We ran HISS on the (010) orthorhombic Ag6Au2Sb surface [Immm, orthorhombic] (17.4 Å film) and found that its DOS near EF (about ±0.2 eV) is 0.255 states/eV per atom. We ran HISS on the (100) surface of ZnAl [P4/nmm] (7.0 Å film) (remark: doubtful) and found that its DOS near EF (about ±0.2 eV) is 0.353 states/eV per atom. When the (110) tetragonal GaFeMn surface [I4mm, tetragonal] (3.7 Å film) is calculated with HSE06, the DOS near EF (about ±0.2 eV) is 0.270 states/eV per atom, the electron spin polarization in an energy window around EF is -8.91 % and the maximum local spin moment is 4.080 μ_B. We ran PBEsol on the (110) cubic AlPdIrZr surface [F-43m, cubic] (9.0 Å film) and found that its DOS near EF (about ±0.2 eV) is 0.627 states/eV per atom.